At the r²SCAN level, an O atom (bonded to 3 In; 2.86 Å from the defect) at interstitial H (charge +1; as a hydroxyl; nearest metals Zn at 2.4 Å, Zn at 2.5 Å, In at 2.7 Å, Ga at 3.5 Å and In at 3.6 Å) in a-InGaZnO₄ at a low density of 5.24 g/cm³ (remark: not checked against measurements; a learned potential made the glass; without the cell's charged background, about 0.2 eV higher per unit of positive charge; with the core hole its sign may differ) shows an O 1s BE shift (initial state only) vs. mean O BE of the defect-free film of -0.07 eV and an initial-state O 1s core-level shift (CLS) from the same atom's binding energy in the pristine structure of -0.01 eV.